1. post-reaction complex in the gas-phase reaction of HF with Si(OCH3)(OSiH3)3 to give CH3OH and SiF(OSiH3)3, singlet; second reactant: a molecular model of a methoxy group; surface modeled: silica: PW6B95-D3(BJ)//ωB97X-D3(BJ) (remark: not checked against measurements) enthalpy at 298 K relative to the separated reactants -67.6 kJ/mol
2. freestanding (11-20)-oriented α-Al2O3 (corundum structure, R-3c) film 6 cation layers thick, 2 O removed from each face of the 36 Å² slab cell with 2 F added for each one, indexed using cell edges of 4.8, 4.8 and 13.0 Å: r²SCAN+rVV10 (remark: not checked against measurements) change from the bulk in the spacing between cation layers 1 and 2 (counted from the surface, mean of both faces) 0.6 %, change from the bulk in the spacing between cation layers 2 and 3 (counted from the surface, mean of both faces) 0.0 %, change from the bulk in the spacing between cation layers 3 and 4 (counted from the surface, mean of both faces) 0.1 %
3. H-terminated Si(100)-(2×1), one H per dimer atom, etch step (*Si)2(*SiH)SiH + Br2(g) → (*Si)2SiHBr + *SiHBr (Br2 breaking the Si-Si dimer bond), surface unit cell of 1.18 nm²: transition-state theory on ωB97M-V//r²SCAN+rVV10 (remark: r2SCAN+rVV10 missed its lab check on barriers; a lower path may exist) log10 of the rate of crossing the barrier in s⁻¹ (from the gas at 1 Torr, per free site, 25 °C) -8.1, log10 of the rate of crossing the barrier in s⁻¹ (from the gas at 1 Torr, per free site, 250 °C) -3.6, log10 of the rate of crossing the barrier in s⁻¹ (from the gas at 1 Torr, per free site, 600 °C) -1.1, log10 of the rate constant of crossing the barrier in s⁻¹ (from the adsorbed state, 25 °C) -0.7, log10 of the rate constant of crossing the barrier in s⁻¹ (from the adsorbed state, 250 °C) 5.0
4. CuAu-I ordered InGaAs2 (space group P-4m2), Pt on Ga's site, net spin 0 μB at charge +1 and 1 μB at charge 0: r2SCAN (remark: the spin is unsure; such values missed their lab check) relaxation energy (charge +1, from the geometry of charge 0) 0.05 eV, Huang Rhys factor (charge +1, from the geometry of charge 0) 3.7, effective phonon energy (charge +1, along the +1/0 configuration coordinate) 11 meV, relaxation energy (charge 0, from the geometry of charge +1) 0.06 eV, Huang Rhys factor (charge 0, from the geometry of charge +1) 4.0, effective phonon energy (charge 0, along the +1/0 configuration coordinate) 12 meV
5. amorphous InGaZnO4 of low density (5.53 g/cm³), Ga atom (bonded to 4 O; 2.80 Å from the defect) at interstitial H (charge +1; as a hydroxyl; nearest metals In at 2.6 Å, In at 2.6 Å, Ga at 2.8 Å, Zn at 3.1 Å and In at 3.1 Å): r2SCAN (remark: such values missed their lab check; a learned potential made the glass; includes a lasting rearrangement of the glass) quadrupole coupling C_Q of ⁷¹Ga -20.0 MHz, field-gradient asymmetry η 0.62
6. amorphous Si3N4 with 4.3 NH2 and 4.3 NH per nm², reaction Ru(tmm)(CO)3 → Ru(tmm)(CO)2* + CO (Ru(tmm)(CO)3 = tricarbonyl(trimethylenemethane)ruthenium) at a full inhibitor layer of 1,2,4-triazole (bound by triazole + NH2* → C2H2N3* + NH3; 3.4 per nm²), 1.16 nm² cell, gas at 10 Pa: transition-state theory on r²SCAN+rVV10 (remark: not checked against measurements; a higher saddle may lie on the way; its edge-sharing tetrahedra may be unusually reactive; one patch of a glass that a learned potential made; the slab has a lower form; with estimated vibrations) log10 of the prefactor of the reaction from the adsorbed state in s⁻¹ (250 °C) 13.5
7. splitting of chemisorbed Rh(CO) into a rhodium adatom and adsorbed CO on Rh(211): harmonic transition-state theory on RPBE//rev-vdW-DF2 log10 of the forward rate constant in s⁻¹ (200 °C) 11.2, log10 of the forward rate constant in s⁻¹ (300 °C) 11.5, log10 of the forward rate constant in s⁻¹ (400 °C) 11.7, log10 of the backward rate constant in s⁻¹ (300 °C, per site at unit coverages) 10.9
8. intermediate in the aqueous cleavage of the Ga-O bond of Ga(OH)2(H2O)-OZn(OH)(H2O)2 (a cluster model of an oxide of In, Ga, Zn or Sn, such as IGZO or ITO) by H2O2 (keeping its O-O bond), 3 further explicit waters, etchant at 1 mol/L, a path on which the metal first binds the new group; at this point: with the bond whole and a new group other than water on the metal: B3LYP-D4/C-PCM Ga-O distance (bond to the leaving group) 1.883 Å
9. amorphous GaZnO_x (Ga/Zn = 1/5), O atom (neighbours Zn at 1.92 Å (which has 3 O), Zn at 1.94 Å (4 O), Zn at 2.00 Å (4 O), Zn at 2.15 Å (5 O); 3.61 Å from the defect) at an O vacancy (charge +1; the missing O was bonded to 5 Zn; nearest metals Zn at 2.2 Å, Zn at 2.2 Å, Zn at 2.3 Å, Zn at 2.4 Å and Zn at 2.7 Å): r2SCAN (remark: not checked against measurements; a learned potential made the glass; it may ionize in a larger cell; this form is never the stable one in HSE06) isotropic ¹⁷O hyperfine coupling -38.5 MHz, principal ¹⁷O hyperfine value (smallest in size) -29.0 MHz, principal ¹⁷O hyperfine value (middle in size) -29.2 MHz, principal ¹⁷O hyperfine value (largest in size) -57.2 MHz
10. α-cristobalite SiO2(101) with 4.9 single silanols per nm², intact adsorbed TaCl5, coverage 0.61 per nm²: r²SCAN on r²SCAN+rVV10 geometries shift of the vacuum level by the adsorbate (relative to the adsorbate-free surface) 0.22 eV
11. gaseous B(CH2SiMe3)Cl2, name: dichloro(trimethylsilylmethyl)borane: binary-encounter-Bethe (BEB) theory on Hartree-Fock orbitals with an ωB97M-V threshold (remark: not checked against measurements) total electron-impact ionization cross section at 12 eV 0.228 Å², total electron-impact ionization cross section at 15 eV 2.02 Å², total electron-impact ionization cross section at 20 eV 7.19 Å², total electron-impact ionization cross section at 30 eV 14.6 Å², total electron-impact ionization cross section at 50 eV 20.6 Å², total electron-impact ionization cross section at 70 eV 21.7 Å²
12. an isolated pair of neutral Ru and Bi atoms, lowest electronic state found, relative to the separate atoms: scalar-relativistic Hartree-Fock (remark: not checked against measurements; lacks spin-orbit coupling, which matters here) interaction energy (1.2 Å apart) 139.5 eV, interaction energy (1.3 Å apart) 94.00 eV, interaction energy (1.4 Å apart) 63.89 eV, interaction energy (1.5 Å apart) 43.19 eV, interaction energy (1.6 Å apart) 29.06 eV, interaction energy (1.8 Å apart) 12.99 eV
13. centrosymmetric orthorhombic (Pbcn) HfO2 with Lu dopants on 3.12% and Nb dopants on 3.12% of the metal sites, zero stress, one Hf30LuNbO64 special quasirandom structure (SQS): r²SCAN+rVV10 (remark: not checked against measurements) shortest edge of the pseudocubic cell 4.904 Å, middle edge of the pseudocubic cell 5.205 Å, longest edge of the pseudocubic cell 5.716 Å
14. gaseous PH2(OiPr), name: isopropoxyphosphine: ωB97X-D3(BJ) Hirshfeld charge on the P atom 0.13 e, Hirshfeld charge on each lone H on the central P -0.03 e, Hirshfeld charge on the isopropoxo ligand -0.08 e
15. gas-phase reaction V(OMe)4 + H2O → V(OH)(OMe)3 + MeOH: ωB97M(2)//PBE0-D3(BJ) (remark: not checked against measurements) reaction enthalpy at 298 K 13.6 kJ/mol
16. [Al(H2PO2)(H2O)5]²⁺ complex in water, octahedral, singlet, ligand bound by 1 O; ligand, in any protonation state: hypophosphite: ωB97M-V/SMD//B3LYP-D4 with no outer waters intrinsic atomic orbital charge on Al 1.53 e, intrinsic atomic orbital charge on the H2PO2 ligand -0.56 e, mean intrinsic atomic orbital charge per water ligand 0.21 e, intrinsic atomic orbital charge on the most positive H 0.458 e
17. TS3 for Si–Ge bond cleavage in Si(GeH3)(OH)2-GeH3 (SiGe cluster model) by aqueous HF2⁻, 3 further explicit waters, etchant at 1 mol/L, associative path; at this point: H transfer: B3LYP-D4/C-PCM Si-Ge distance (bond to the leaving group) 4.845 Å, magnitude of the imaginary frequency 730 cm-1
18. Cu_Si defect in the topmost plane of the Si-terminated (111) surface of CoSi2: r²SCAN+rVV10 on rescaled rev-vdW-DF2 geometries (remark: the same calculation in rev-vdW-DF2 missed its lab check on pure metals; the thin clean slab is slightly more stable with its upper planes slid) substitution energy (Cu taken from solid Cu, Si returned to solid Si) 1.61 eV, segregation energy (from the like site 6.1 Å deep, negative if this site is favored) 0.13 eV
19. amorphous MoO3 with 4.1 OH per nm² (a model of molybdenum's native oxide), reaction H2 → H* + H*, 1.46 nm² cell: ωB97M-V//r²SCAN+rVV10 (remark: r2SCAN+rVV10 missed its lab check on barriers; one patch of a glass that a learned potential made) activation barrier (from the adsorbed state) 1.72 eV, transition-state energy (relative to the separated reactants) 1.60 eV
20. HfCl4 adsorbed on bare Ni(111), coverage 1.20 per nm², intact: r²SCAN+rVV10 net Bader charge on the adsorbate -0.41 e, work function change on adsorption -0.12 eV, magnitude of the adsorbate's Hirshfeld spin moment 0.04 μB
21. amorphous phase of In-Ga-Zn-O with 1:1:4 cation stoichiometry, H atom (neighbours Zn at 1.65 Å (which has 3 O), Zn at 1.87 Å (4 O); nearest O at 2.53 and 2.72 Å) at interstitial H (charge -1; as H on metal; nearest metals Zn at 1.6 Å, Zn at 1.9 Å, Zn at 2.6 Å, Zn at 2.8 Å and Zn at 2.9 Å): HSE06 on r²SCAN geometries (remark: such values missed their lab check, which had only other elements; a learned potential made the glass; usually not the lowest form at this charge; includes a lasting rearrangement of the glass) quadrupole coupling C_Q of ²H 0.057 MHz, field-gradient asymmetry η 0.29
22. Ni/Si-terminated NiSi(111) with one Ni atom 1.7 Å below the surface replaced by Mg, lattice parameters b < a < c, Mg moves off the lattice site on relaxation: r²SCAN+rVV10 on rescaled rev-vdW-DF2 geometries (remark: the same calculation in rev-vdW-DF2 missed its lab check on pure metals; a host atom moved far off its site; metastable, as a structure with a displaced host atom lies lower) substitution energy (Mg taken from solid Mg, Ni returned to ferromagnetic solid Ni) 1.88 eV, segregation energy (from the like site 4.0 Å deep, negative if this site is favored) -0.81 eV
23. w-Al0.75Sc0.25N:(Ca,O) with Ca substituting 2.08% of cations and O substituting 2.08% of anions, zero stress, one Al35Sc12CaN47O special quasirandom structure (SQS): r²SCAN+rVV10 effective coordination number of Al 4.0, mean bond length of Al 1.902 Å, effective coordination number of Sc 4.0, mean bond length of Sc 2.073 Å, effective coordination number of Ca 4.0, mean bond length of Ca 2.224 Å
24. step in which adsorbed Al(C2H5)3Cl and adsorbed Rh(CO)2 react to give adsorbed Al(C2H5)2Cl and adsorbed Rh(C2H5)(CO)2 on Al/Rh-terminated RhAl(110): harmonic transition-state theory on rev-vdW-DF2 (remark: this method missed its lab check on barriers; only an estimate, as no saddle converged) log10 of the forward rate constant in s⁻¹ (200 °C, per site at unit coverages) 6.8, log10 of the forward rate constant in s⁻¹ (300 °C, per site at unit coverages) 7.8, log10 of the forward rate constant in s⁻¹ (400 °C, per site at unit coverages) 8.6, log10 of the backward rate constant in s⁻¹ (300 °C, per site at unit coverages) 3.7